DFT results

A chlorine-on-sulfur substitution (next to 1 Nb and 2 W) in a sheet of niobium tungsten sulfide (NbW₂S₆) (1 in 30) was studied in PET-MAD-S 1.6 (machine-learned potential), where its ΔE_sub equals -0.10 eV.

An atomically thin sheet of 2H-tantalum disulfide (2 layers) was studied in PBE, where its N(E) within ~0.2 eV of EF equals 0.732 states/eV per atom.